KCo2PdBr8 (space group P-1); r²SCAN+U+rVV10; hole effective mass along a direction 14° from [1−1−1] 1.0 m0; hole effective mass at 27° from the b axis 2.4 m0; hole effective mass along a direction 21° from [1−11] 5.4 m0
lanthanum iridium platinum germanide (La3Ir2Pt2Ge4) (space group Immm); DFT-r2SCAN; reflectivity (450 nm) 41 %; reflectivity (550 nm) 39 %; reflectivity (633 nm) 44 %; reflectivity (650 nm) 44 %
intermetallic Eu2Cu5Al5 (space group Pmmm); DFT-r2SCAN; average partial charge on europium by Bader partitioning 1.29 e; average partial charge on copper by Bader partitioning -1.16 e; average partial charge on aluminum by Bader partitioning 0.64 e
Cs5AsSe4Cl2 (space group Amm2); r²SCAN+rVV10; Cl NQCC (absolute value) 2.26 MHz; Cl NQR frequency ν_NQR (highest line) 1.19 MHz
calcium silver palladium fluoride (CaAgPdF6) (space group C2/c); DFT-r2SCAN; magnetization M 0.00 Bohr magnetons per atom
RaLuSi4N7 (space group P63mc); r²SCAN shifted to the HSE06 gap; zero-frequency electronic refractive index 2.16; clamped-ion dielectric permittivity ε(∞) 4.67; optical constant n at 589 nm 2.20; long-wavelength Δn 0.007; optical birefringence at 589 nm 0.008; reciprocal dispersive power 38
C22H32CoN2O10 (space group P1); r²SCAN+rVV10; minimum H–O interatomic distance 0.98 Å; minimum H–C interatomic distance 1.08 Å; minimum C–O interatomic distance 1.25 Å; closest C–C contact distance 1.38 Å; minimum N–C interatomic distance 1.47 Å; minimum Co–O interatomic distance 2.07 Å
sodium thallium manganese chloride (NaTlMnCl4) (space group P21/m); r²SCAN+U+rVV10; occupied Cl 3p band center relative to the valence band maximum -2.01 eV